formula  symmetry  case  theory  remark  result
Au1 Pd2 Zn3  P4/mmm  -  PET-OMat-S (machine-learned potential)  -  incompressibility 126 GPa
S1 Sb2 Se2  R3m  2D sheet, layer count 1  r2SCAN+D3(BJ)  doubtful  valence band maximum below the vacuum level 5.97 eV
Pd3 Ti5  P4/mmm  -  N12  -  electronic DOS in a window of about ±0.2 eV centered on the Fermi energy 0.877 states/eV per atom
P1 Te1 Y2(11-20) surface  P6_3/mmc  thickness t = 10.1 Å  HSE06  -  theoretical energy band gap 0.00 eV